Compound	Symmetry	System	Theory	Remark	Result	measured
rhombohedral La8Ir3Te4Se	R-3m, #166	neutral La_Ir, 32-atom cell, chemical potentials of the pure elements	PBEsol	-	formation energy 3.3 eV	-
orthorhombic Ba2MgP2(100) surface	Cmc2_1, #36	film thickness 6.6 Å	PBEsol	-	electron affinity 3.0 eV	-
tetragonal Ga4PAsSb2	I-4, #82	N_P, 1/4 substitution	evGW@r²SCAN	-	calculated widest gap near the Fermi level 0.713 eV; calculated gap between filled and empty levels 0.713 eV	-
rhombohedral Ta3Nb3Pt2(10-10) surface	R32, #155	film thickness 10.5 Å	HSE06	doubtful: it includes the strain energy of another functional's geometry	surface energy 2.8 J/m²	-
rhombohedral Co4Cu3(11-20) surface	R-3m, #166	film thickness 4.9 Å	PBEsol	-	net magnetic moment 1.0 μB per atom	-
orthorhombic ZnAlNO(100) surface	Pca2_1, #29	film thickness 5.5 Å	PBEsol	-	electron affinity 3.4 eV	-
MgNiO3	R-3	(0001) surface, 13.5 Å film	LDA	-	ionization potential 6.9 eV	-
cubic ScHfRuCo	F-43m, #216	-	optB86b-vdW	-	density of states within about 0.2 eV of the Fermi level 0.436 states/eV per atom; mean Fermi velocity 3.699 10⁵ m/s	-
trigonal Cd2Zn2SeTe3	P3m1, #156	Bi_Te (site 2 of 3), 1/12 substitution	HSE06	-	calculated widest gap near the Fermi level 0.255 eV; calculated gap between filled and empty levels 0.000 eV	-
LaRhGe	-	(11-20) surface slab, approximately 8 Å thick, indexed in the ordered unit cell, with Pb on the outermost Ge sites	PBEsol	-	density of states within about 0.2 eV of the Fermi level 0.764 states/eV per atom	-
tetragonal BaNiZnAs2(100) surface	I-4m2, #119	film thickness 4.1 Å	vdW-DF3-opt1	-	work function 4.4 eV	-
trigonal SrBi2O6	P-31m, #162	Ge_Bi, 1/6 substitution	LDA+U	-	net spin moment of the cell 1 μB; largest spin moment on one atom 0.127 μB	-
PtPdF5	C2/c	-	r2SCAN	-	lattice constant a 7.779 Å; lattice constant b 11.64 Å; lattice constant c 5.446 Å	-
LaYSbO2	I4mm	neutral La-on-Y antisite, 25-atom cell, from the pure elements	r²SCAN+SOC	doubtful: it includes the strain energy of another functional's geometry	formation energy 0.0 eV	-
tetragonal CrIr5RhPd	P4/mmm, #123	-	PBEsol+DMFT	-	largest lasting moment of a d shell in the paramagnet 0.778 μB; largest instantaneous moment of a d shell 2.193 μB; mass enhancement of the quasiparticles 1.224	-
BaAg2GaSn	P4/nmm	-	HSEsol	-	density of states within about 0.4 eV of the Fermi level 0.403 states/eV per atom	-
Se8Te3O	C2	-	HSE06	-	reflectance at 589 nm 51.08 %; refractive index at 589 nm 5.445; extinction coefficient at 589 nm 1.728; refractive index at 193 nm 1.167; extinction coefficient at 193 nm 1.596	-
monoclinic ScInGa2O6	Cm, #8	neutral Va_O (next to 1 Ga), 30-atom cell, chemical potentials of the pure elements	HSE06	-	formation energy 4.6 eV	-
monoclinic In4AsSb3	Pm, #6	neutral Sb_In (site 1 of 4), 32-atom cell, chemical potentials of the pure elements	r2SCAN	doubtful	formation energy 1.6 eV	-
tetragonal MgLaYAg(110) surface	P4mm, #99	film thickness 10.6 Å	MS-PBEl	-	density of states within about 0.2 eV of the Fermi level 1.030 states/eV per atom	-
CaCu6Sb4	P3	neutral Sb vacancy (9-fold site), 33-atom cell	PBEsol	-	density of states within about 0.4 eV of the Fermi level 0.369 states/eV per atom	-
monoclinic NbMoS3Se	Pm, #6	isolated sheet, 4-layer stack	r2SCAN	-	density of states within about 0.2 eV of the Fermi level 0.522 states/eV per atom	-
tetragonal Pb2SSe(101) surface	I4_1/amd, #141	film thickness 10.7 Å	optB86b-vdW	-	ionization potential 4.7 eV	-
Au4Cu	I4/m	(100) surface, 12.8 Å film	TM	doubtful: it includes the strain energy of another functional's geometry	surface energy 1.6 J/m²	Cu0.2Au0.8 (alloy): mean surface energy 1.14 J/m² (1123 K)
monoclinic NdScO4	Cm, #8	-	HSE06	-	net magnetic moment 0.5 μB per atom	-
monoclinic YNi11Si	C2/m, #12	neutral Y_Ni (next to 12 Ni, 1 Si and 1 Y), 26-atom host supercell	r2SCAN	doubtful	net spin moment of the cell 5.515 μB	-
orthorhombic Pb8Sn2S8TeSe	Amm2, #38	-	PET-MAD-S 1.6 (machine-learned potential)	doubtful: the cell and its end members may not have kept one structure	energy of mixing from Pb4SnS4Se and Pb4SnS4Te in the I4mm structure 5.177 meV/atom	-
rhombohedral FeGa	R-3m, #166	Sn_Ga (site 1 of 3), 1/13 substitution	r2SCAN	-	density of states within about 0.4 eV of the Fermi level 0.487 states/eV per atom; spin polarisation near the Fermi level -59.08 %; net spin moment of the cell 29.14 μB; largest spin moment on one atom 2.550 μB	-
CdO	P3m1	Al substituting for Cd (site 2 of 6), 1 in 24	r2SCAN	doubtful	net spin moment of the cell 0.486 μB; largest spin moment on one atom 0.013 μB	-
tetragonal LaZnSi	I-4m2, #119	-	MACE-MPA-0 (machine-learned potential)	-	elastic constant C44 54.61 GPa; Poisson's ratio (Hill average) 0.206; longitudinal speed of sound in a polycrystal 4.893 km/s; transverse speed of sound in a polycrystal 2.976 km/s; elastic Debye temperature 347.1 K	-
tetragonal LaZr8	I4/mmm, #139	neutral Va_Zr (next to 1 La and 11 Zr), zirconium-rich, 27 atoms/cell	r2SCAN	-	formation energy 1.4 eV	-
orthorhombic Cd2Hg3Te5(100) surface	Imm2, #44	film thickness 6.9 Å	HSE06	-	calculated smallest direct gap 1.698 eV	-